First-principles data

The reaction O-H* + O-HfCl3* → (O)2HfCl2* + HCl (later ligand exchange; following O-H* + HfCl4 → O-HfCl3* + HCl; the grafted Hf is bonded to one O and one OH of the surface) on amorphous SiO2 with 4.1 OH groups per square nanometer (slab model with a 1.45 nm² lateral cell) was studied in transition-state theory on r2SCAN+rVV10 (remark: this method missed its lab check on barriers; a higher saddle may lie on the way; one patch of a glass that a learned potential made; the products lie above the transition state), where its log10 of the rate constant in s⁻¹ at 100 °C equals 6.9, its log10 of the rate constant in s⁻¹ at 200 °C equals 8.4, its log10 of the rate constant in s⁻¹ at 300 °C equals 9.3 and its log10 of the rate constant in s⁻¹ at 400 °C equals 10.0. an isolated C⁰–Sc⁰ atom pair (head-on impact, CM-frame energies, lowest electronic state obtained) was studied in scalar-relativistic r2SCAN (remark: not checked against measurements), where its distance of closest approach at 1 eV equals 1.291 angstrom, its distance of closest approach at 3 eV equals 1.226 angstrom, its distance of closest approach at 10 eV equals 1.089 angstrom, its distance of closest approach at 30 eV equals 0.919 angstrom, its distance of closest approach at 100 eV equals 0.717 angstrom and its distance of closest approach at 300 eV equals 0.522 angstrom. CNC(CH3)(O)NC_ads on rhodium (111) was studied in rev-vdW-DF2, where its shortest interfacial C–Rh bond, adsorbate C to surface Rh equals 2.04 angstrom, its shortest interfacial O–Rh bond, adsorbate O to surface Rh equals 2.00 angstrom, its length of the longest C-N bond within the adsorbed species equals 1.54 angstrom, its intra-adsorbate C–C bond length equals 1.52 angstrom and its d(C–O) in the adsorbate equals 1.37 angstrom. Within scalar-relativistic CCSD(T), an isolated Sb⁰–Sb⁰ atom pair (head-on impact, CM-frame energies, lowest electronic state obtained) (remark: not checked against measurements) is found to have a distance of closest approach at 1 eV of 2.021 angstrom, a distance of closest approach at 3 eV of 1.939 angstrom, a distance of closest approach at 10 eV of 1.770 angstrom, a distance of closest approach at 30 eV of 1.541 angstrom, a distance of closest approach at 100 eV of 1.253 angstrom and a distance of closest approach at 300 eV of 1.003 angstrom. a-InGaZnO (In:Ga:Zn = 1:1:2) with one O atom replaced by N (at an O position whose bonds measured 1.84 and 1.88 Å to Ga and 1.97 Å to Zn before the defect was introduced) was studied in hybrid DFT (HSE06) (remark: a learned potential made the glass; not checked against measurements, and a related check on crystals missed; a single hole may be bound too weakly; one site in one model), where its transition level ε(0/-1) measured down from the CBM equals 0.56 eV and its acceptor ionization energy (0/-1) equals 1.95 eV. An O atom (bonded to 1 In, 1 Ga and 1 Zn at 1.80 to 2.07 Å) in amorphous In-Ga-Zn oxide (In:Ga:Zn = 3:1:2) (defect-free, quenched sample 3) was studied in DFT (r2SCAN) (remark: such values missed their lab check; a learned potential made the glass), where its ¹⁷O quadrupolar coupling constant C_Q equals 4.94 MHz and its η_Q equals 0.22. Within rev-vdW-DF2, Al(CH3CH(CH2)CH3)2Br on the Al termination of Al3Ti(110) (remark: some starts fell apart, so it may be short-lived) is found to have a zero-point energy change on adsorption (ΔZPE) of 0 eV, a Bader net charge Q_ads of -0.93 e, a ΔΦ (after minus before adsorption) at one adsorbate per 1.87 nm² of -0.09 eV and a maximum harmonic vibrational wavenumber of the adsorbate of 3001 cm^-1. Within r2SCAN+rVV10//rev-vdW-DF2, SiCl3CH3 adsorbed on Ir(111) (remark: the same calculation in rev-vdW-DF2 missed its lab check on binding energies) is found to have a Gibbs adsorption energy within the harmonic approximation at 200 °C and 10 Pa of 0.50 eV, a Gibbs adsorption energy within the harmonic approximation at 300 °C and 10 Pa of 0.73 eV and a Gibbs adsorption energy within the harmonic approximation at 400 °C and 10 Pa of 0.97 eV. the gas-phase ion-pair formation e⁻ + BCl2(OSiH3) → BCl2⁺ + SiH3O⁻ + e⁻ was studied in ωB97M-V//ωB97X-D3(BJ) (remark: not checked against measurements), where its thermodynamic threshold energy at 0 K equals 10.49 eV. Within optB88-vdW on rev-vdW-DF2 geometries, an ordered monolayer of the thiol C2H6S (R-SH → RS* + ½ H2, R = ethyl) on bare TiN(100) (remark: this kind of calculation missed its lab check) is found to have an energetically most favorable coverage on a per-molecule basis (out of 3.2, 3.74 and 4.48) of 4.48 molecules/nm². Random substitution of carbon by oxygen in TaC (Fm-3m) (12.0 defects per 100 lattice sites, i.e. 24% of the C sublattice) was studied in LDA on PBEsol geometries, where its electronic density of states at the Fermi energy, N(E_F) equals 0.33 states/(eV atom). An O atom (bonded to 1 In and 2 Ga; 3.56 Å from the defect) at an O vacancy holding one H (charge -1; as H on metal; the missing O was bonded to 1 In, 1 Ga and 2 Zn; nearest metals Zn at 1.6 Å, Zn at 1.9 Å, Ga at 2.2 Å, In at 2.6 Å and Ga at 3.0 Å) in melt-quenched amorphous InGaZnO4 (quench rate 3 K/ps) was studied in DFT (r2SCAN) (remark: not checked against measurements; a learned potential made the glass; metals trap two of the electrons, and in HSE06 such forms are almost never as stable as charge +1; without the cell's charged background, about 0.2 eV higher per unit of positive charge; with the core hole its sign may differ), where its O 1s XPS binding energy shift (initial-state approximation) referenced to the mean of all O sites in the defect-free film equals 0.09 eV and its O 1s binding energy shift without final-state effects, relative to the same atom in the absence of the defect equals -0.16 eV. Within DFT (r2SCAN), Mn on Zr's site in ZrN (Fm-3m) (rich limits set by the pure elements or spontaneous vacancies, ignoring other compounds) (remark: not checked against measurements) is found to have a dissolution energy of Mn from bulk Mn (Zr-rich) of 2.12 eV and a dissolution energy of Mn from bulk Mn (N-rich) of -0.10 eV. gaseous Fe(C4H6)(CO)3 (name: (butadiene)tricarbonyliron) was studied in ωB97M-V//ωB97X-D3(BJ), where its Fe 3d character of the added electron's orbital after structural rearrangement of the anion equals 63 %, its C 2p character of the added electron's orbital after structural rearrangement of the anion equals 16 %, its C 2s character of the added electron's orbital after structural rearrangement of the anion equals 9 %, its O 2p character of the added electron's orbital after structural rearrangement of the anion equals 6 %, its weight of the added electron's orbital outside the occupied free-atom shells after rearrangement of the anion equals 5 % and its rms radius of the added electron's orbital after rearrangement of the anion equals 1.5 angstrom. Within r2SCAN ΔSCF on r2SCAN+rVV10 geometries, a C atom (in C5MoO5; bonded to O and Mo; C-O 1.15 Å, C-Mo 1.97 Å) of the adsorbed product of the step Mo(CO)6 → Mo(CO)5* + CO on hydroxylated monoclinic HfO2 (-111) facet with 2.3 terminal OH and 2.3 μ-OH groups per nm² (surface coverage 0.76 nm⁻²) (remark: not checked against measurements; the product may have lower forms) is found to have a core-level C 1s binding-energy shift (relative to C bonded to O and Mo in gaseous hexacarbonylmolybdenum) of -1.87 eV, an initial-state part of the C 1s shift (relative to C bonded to O and Mo in gaseous hexacarbonylmolybdenum) of -0.78 eV and a final-state (screening) part of the C 1s shift (relative to C bonded to O and Mo in gaseous hexacarbonylmolybdenum) of -1.09 eV. A B interstitial (B_i) in 3C-SiC (F-43m) (q = +1, without phonon-carrier scattering) was studied in r2SCAN + T-matrix and Boltzmann transport (remark: this method missed its lab check on dopants that give free carriers; the defect's scattering is probably a little low; may not be converged in the phonon mesh), where its κ_L at 300 K with 1 × 10¹⁷ defects/cm³ equals 504 W/m-K, its κ_L at 300 K with 1 × 10¹⁸ defects/cm³ equals 498 W/m-K, its phonon thermal conductivity at 300 K and a defect density of 1 × 10¹⁹ cm⁻³ equals 451 W/m-K, its phononic thermal conductivity at 300 K with 1 × 10²⁰ defects per cubic centimeter equals 303 W/m-K and its κ_L at 300 K with 1 × 10²¹ defects/cm³ equals 158 W/m-K.